Computed values

a mean-field microkinetic model on RPBE//rev-vdW-DF2 (worse than guessing on published processes) predicts that thermal atomic layer deposition of copper on Cu(111) from copper acetylacetonate (Cu(acac)2) and Al(CH3)3 (doses: 10 Pa for 2 s then 100 Pa for 10 s, with 5 s purges, acac: acetylacetonate) (remark: this model missed its lab check; the precursor already loosens a ligand as it lands; the model has no sink for the precursor's carbon, so any that stays limits growth; no growth of Cu; that may be false, as this functional puts deposition too far uphill) has a net Cu growth per cycle (100 °C) of 0.00 atoms/nm² and a net Cu growth per cycle (200 °C) of 0.00 atoms/nm².
a mean-field microkinetic model on rev-vdW-DF2 (worse than guessing on published processes) gives thermal ALD of CuAl2 on Al-terminated θ-CuAl2(001) from Cu(P(CH3)3)(acac), then AlH(CH3)2 (doses: 10 Pa for 2 s then 100 Pa for 10 s, with 5 s purges, acac: acetylacetonate) (remark: this model missed its lab check; the precursor already loosens a ligand as it lands; the model has no sink for the precursor's carbon, so any that stays limits growth; saturation is unsure, as dense layers rebuild the surface; the cycles deposit an excess of the co-reactant's metal, with solid Al2O3 favoured; the co-reactant alone keeps depositing its own metal) a net Cu growth per cycle (200 °C) of 0.015 atoms/nm², a net Al growth per cycle (400 °C) of 390000 atoms/nm² and a net Cu growth per cycle (400 °C) of 0.00 atoms/nm².